When rock-salt titanium carbide (#225) is calculated with LDA, the bulk modulus K is 291 GPa. Measurements on it find a bulk modulus of 242 GPa (rock-salt).
When HfW<sub>2</sub>Ti<sub>5</sub>C<sub>8</sub> (#12) is calculated with PET-OMat-S (machine-learned potential), the bulk modulus K is 270 GPa.
We ran MEAM (force field) on Mn<sub>2</sub>FeNi<sub>3</sub> (#47) and found that its bulk modulus K is 168 GPa.
We ran PBEsol+D3(BJ) on CdInGaS<sub>4</sub> (#16) and found that its bulk modulus K is 49 GPa.
When Al2NP (R3m) is calculated with PBE+D3(BJ), the bulk modulus K is 116 GPa.
We ran EAM (force field) on L12 NiPt3 (Pm-3m) (remark: not the ground state) and found that its bulk modulus K is 265 GPa.
We ran PET-OMAD-S+D3(BJ) (machine-learned potential) on Cs<sub>2</sub>Pt<sub>3</sub>S<sub>2</sub>Se<sub>2</sub> (#42) and found that its bulk modulus K is 29 GPa.
When Mg<sub>5</sub>ZnSe<sub>6</sub> (#123) is calculated with r²SCAN, the bulk modulus K is 68 GPa.
When titanium nitride is calculated with GGA-PBEsol, the bulk modulus K is 301 GPa. When it is measured, the bulk modulus is 318 GPa (rock-salt).
When Cd<sub>2</sub>MgSSe<sub>2</sub> (#119) is calculated with SevenNet-l3i5 (machine-learned potential), the bulk modulus K is 48 GPa.
We ran LDA on Bi<sub>3</sub>SbS<sub>6</sub> (#160) and found that its bulk modulus K is 48 GPa.
We ran MACE-MPA-0 (machine-learned potential) on LuAlGa<sub>2</sub>O<sub>6</sub> (#8) (remark: doubtful) and found that its bulk modulus K is 137 GPa.